First-principles data

Formula; Space group; Theory; Result
PtK2FrO2; Pnnm; r2SCAN meta-GGA; "electron effective mass along the b axis 4.1 m_e; electron m* (∥ c) 9.3 m_e; me* along a 11 m_e"
Ti8C3As2N3; P-3m1; r2SCAN meta-GGA; "shear modulus 140 GPa; Young's modulus E 348 GPa; Poisson coefficient 0.24; density ρ 5.58 g/cm³; inverse volume compressibility 224 GPa; universal anisotropy factor AU 0.17"
Pt2IrMo; Pmm2; r2SCAN meta-GGA; "ε1 at 633 nm -3.1; imaginary part of the dielectric function at 633 nm 47"
Ac2AsH2I; P-3m1; r2SCAN meta-GGA; "in-plane electron effective mass m*ab 0.63 m_e; electron m* (∥ c) 0.32 m_e"